First-principles data

According to optB88-vdW on rev-vdW-DF2 geometries, an ordered monolayer of the thiol C11H24OS (R-SH → RS* + H*, R = 11-hydroxyundecyl, H* on a surface anion) on (-111) face of bare monoclinic HfO2 (4.58 molecules per nm², 2 per cell) (remark: not checked against measurements; protons moved, so the layer isn't quite the equation's product) has a reaction energy per molecule (from the uncoated surface and the gas, negative if favourable) of -2.56 eV. At the harmonic transition-state theory on rev-vdW-DF2 level, Ta(CH3O)2(NH)* + H* → Ta(CH3O)(NH)* + CH3OH* on the N-terminated ε-TaN(10-11) surface (remark: this method missed its lab check on barriers; the saddle is only one stage's, and another may be higher; DFT didn't follow the whole path) shows a log10 of the forward rate constant in s⁻¹ (200 °C, per site at unit coverages) of -17.9, a log10 of the forward rate constant in s⁻¹ (300 °C, per site at unit coverages) of -12.3, a log10 of the forward rate constant in s⁻¹ (400 °C, per site at unit coverages) of -8.4 and a log10 of the backward rate constant in s⁻¹ (300 °C, per site at unit coverages) of 4.4. At the HSE06 level, hydrogen interstitial in low-density a-InGaZnO4 with a density of 5.53 g cm⁻³ (mean over 4 sites with 1 In + 1 Ga around the hydroxyl's O) (remark: a learned potential made the glass; not checked against measurements) shows a lowest single-hop barrier (charge +1, the proton moves to another O) of 0.70 eV. At the HISS level, an O vacancy in amorphous In-Ga-Zn oxide (In:Ga:Zn = 2:1:1) (mean over samples) (remark: a learned potential made the glass; not checked against measurements) shows a transition level below conduction band (+2/0, between each charge's most stable site) of -0.01 eV. According to HSE06, an oxygen self-interstitial in quartz (silica) [#154] (charge +1, spin 1/2, about C1 symmetry, nucleus: Si with 4 O at 1.58 to 1.77 Å, 2.65 Å from the atom with the most spin) (remark: the isotropic part lacks core polarization) has an isotropic ²⁹Si hyperfine coupling a of 12.5 MHz and an axial ²⁹Si hyperfine coupling b (A∥ = a + 2b) of -0.68 MHz. According to HSE06 on r²SCAN geometries, an O atom (bonded to 1 In, 1 Ga and 2 Zn; 3.68 Å from the defect) at an O vacancy holding one H (charge +1; as H on metal; the missing O was bonded to 2 Ga and 1 Zn; nearest metals Ga at 1.8 Å, Zn at 2.1 Å, Ga at 2.3 Å, Zn at 2.9 Å and In at 3.2 Å) in a-InGaZnO (In:Ga:Zn = 2:1:2) (remark: such values missed their lab check; a learned potential made the glass) has a quadrupole coupling C_Q of ¹⁷O of 3.48 MHz. According to r²SCAN with HSE06 band edges, silver in an interstitial position in wurtzite gallium nitride [#186] (with the pure elements as reservoirs) (remark: a lower state may be missing; not checked against measurements) has a formation energy with Fermi level in mid gap of 6.66 eV and a most stable charge with Fermi level in mid gap of 1 e. According to r²SCAN+rVV10, P21/c ZrO2 with 12.5% of the cations replaced by Dy, charge-balanced by O vacancies at 3.12% site concentration (stress-free, one quasi-random Zr28Dy4O62 cell) has a monoclinic angle of 98.8 degrees and a volume per cation site of 35.74 Å³. At the r²SCAN+rVV10 level, bis(tert-butylimido)bis(dimethylamido)molybdenum adsorbed on clean TiN(100) surface (1.78 nm² cell) shows a change in the cell's dipole moment on adsorption (positive if its positive end points outward) of 0.12 e Å, a change in work function on adsorption of -0.14 eV, a zero-point correction to the adsorption energy of 0.11 eV and a harmonic entropy of adsorption (250 °C, 1 bar) of -322 J/(mol K). At the a collision-limit estimate on ωB97M-V//PBE0-D3(BJ) with Lindemann falloff level, the gas-phase reaction AlCpCl2 → AlCpCl + Cl (remark: not checked against measurements) shows a log10 of an upper bound on the rate constant in s⁻¹ (300 °C, in 100 Pa of N2) of -27.2. At the r²SCAN+rVV10 level, antipolar orthorhombic (Pbca) ZrO2 with Ti on 6.25% of the cation sites (clamped to the polar phase's (001) plane at -2% biaxial strain, in its own lowest orientation, one quasi-random Zr30Ti2O64 cell) shows a mean Bader charge of Ti of 2.35 e, a mean Bader charge of Zr of 2.69 e and a mean Bader charge of O of -1.33 e. According to rev-vdW-DF2, Rh(111) with adsorbed BF has a shortest bond from adsorbate B to surface Rh of 2.10 Å and a B-F bond length within the adsorbate of 1.32 Å. According to PBEsol (partly with r²SCAN force constants) + T-matrix and Boltzmann transport, Co on Al's site in α-Al2O3 [R-3c] (charge -1, 3 unpaired electrons, no free-carrier scattering, averaged over directions) (remark: the same calculation in r2SCAN missed its lab check on dopants that give free carriers; the defect's scattering is probably a little low; leaves out scattering by the defect's spin or reorientation) has a threshold defect concentration (lowering the lattice thermal conductivity at 300 K by 10%) of 4.7e+19 cm⁻³ and a threshold defect concentration (lowering the lattice thermal conductivity at 300 K by 50%) of 9.9e+20 cm⁻³. At the r²SCAN ΔSCF on r²SCAN+rVV10 geometries level, a surface Zr atom (bonded to 7 O; 1.4 Å below the adsorbate-free surface's top heavy atom) beside reacted ClF3 (split into ClF (on O and Zr) and 2 × F (on Zr)) on pristine (-111) facet of m-ZrO2 (coverage 0.75 per nm²) (remark: its lab check passed, but had no case like this; other products may be lower; less sure for a transition metal in a compound) shows a core-level Zr 3d5/2 binding-energy shift (relative to the substrate's own line) of 0.04 eV, an initial-state part of the Zr 3d5/2 shift (relative to the substrate's own line) of -0.02 eV and a final-state (screening) part of the Zr 3d5/2 shift (relative to the substrate's own line) of 0.06 eV. At the r²SCAN+rVV10 level, 4H-SiC(0001), with one H on each top Si atom (remark: a thin slab's edges, which may be those of its other face) shows a valence band maximum relative to the vacuum level of -6.13 eV and a conduction band minimum relative to the vacuum level of -3.29 eV. At the rev-vdW-DF2 with HSE06 band edges level, a platinum atom occupying an aluminum lattice site in wurtzite aluminum nitride (with the pure elements as reservoirs) (remark: not checked against measurements) shows a formation energy with Fermi level in mid gap of 7.80 eV and a most stable charge with Fermi level in mid gap of 0.00 e. According to r2SCAN, a carbon atom occupying a silicon lattice site in beta-silicon nitride [#176] (charge 0, Cs symmetry, local vibrational mode: the 2nd highest of 3, in a phonon gap) (remark: its lab check passed, but had no case like this; may lie within the host's longitudinal optical band) has an isotope shift of the harmonic wavenumber (¹³C in place of ¹²C at the defect's C) of -7.5 cm-1. According to PBEsol on rescaled r²SCAN geometries, Cl at a vacancy trap site in iridium [#225] (vacancies in equilibrium, under 1 bar each of HCl and H2, if no compound forms) (remark: not checked against measurements) has a log10 of the solubility in Cl atoms per host atom (100 °C) of -72.2, a log10 of the solubility in Cl atoms per host atom (400 °C) of -41.8 and a log10 of the solubility in Cl atoms per host atom (800 °C) of -27.6. At the B2GP-PLYP-D3(BJ)//ωB97X-D3(BJ) level, the gas-phase electron-impact dissociative ionization FeI2(CO)4 + e⁻ → I⁺ + FeI(CO)4 + 2e⁻ (remark: not checked against measurements; includes a large, rough spin-orbit shift) shows a thermochemical threshold energy at 0 K of 11.31 eV. According to ωB97M-V//ωB97X-D3(BJ), the gas-phase dissociative ionization e⁻ + La(iPrCp)3 → La(iPrCp)2⁺ (rearranged) + iPrCp + 2 e⁻ (remark: not checked against measurements) has a thermochemical threshold energy at 0 K of 8.52 eV. At the RPBE on r²SCAN+rVV10 geometries level, an orthorhombic (Pca2_1) Hf0.5Zr0.5O2(001) ferroelectric capacitor with W(110) electrodes at zero bias (8 cation planes thick, ordered alloy, bcc W strained to fit the film, abrupt single-domain model, polarization counted from cubic fluorite, with 1 O removed for each outermost cation at its top interface, polarized toward the top interface) (remark: the same calculation in HSE06 missed its lab check) shows an electron barrier (interface that the polarization points away from) of 1.21 eV, an electron barrier (interface that the polarization points toward) of 0.41 eV, a hole barrier (interface that the polarization points away from) of 2.91 eV and a hole barrier (interface that the polarization points toward) of 3.72 eV. At the harmonic transition-state theory on RPBE//rev-vdW-DF2 level, the reaction Ru(cymene)(chd)* + O* → Ru(cyclo[C(CH(CH3)2)CHCHC(CH2)CHCH])(chd)* + OH* on Ru(0001) (chd: 1,3-cyclohexadiene, cymene: p-cymene) shows a log10 of the forward rate constant in s⁻¹ (200 °C, per site at unit coverages) of -0.8, a log10 of the forward rate constant in s⁻¹ (300 °C, per site at unit coverages) of 1.6, a log10 of the forward rate constant in s⁻¹ (400 °C, per site at unit coverages) of 3.3 and a log10 of the backward rate constant in s⁻¹ (300 °C, per site at unit coverages) of -8.2. At the TASK level, a Si dangling bond (backed by three Si) near the interface of HfSiO4 on Si(001) (0.6 Å into the Si from interface 2, the lower (001) face of Si against HfSiO4) (remark: one site in one model; the same calculation in HSE06 failed its lab check) shows an effective correlation energy U (charge 0) of 0.85 eV. At the PBE0-D3(BJ)//ωB97X-D3(BJ) level, the gas-phase dissociative ionization e⁻ + Si(NEt2)(OMe)3 → Si(NEt2)(OMe)2 + OCH3⁺ (rearranged) + 2 e⁻ (remark: not checked against measurements) shows a thermochemical threshold energy at 0 K of 12.32 eV.